Within HSE06, K2CuAlF6 (Fm-3m) is found to have a computed least direct gap of 3.79 eV.

ErCoSi (Pnma, #62) was studied in r²SCAN, where its energy of formation equals -0.72 eV per atom.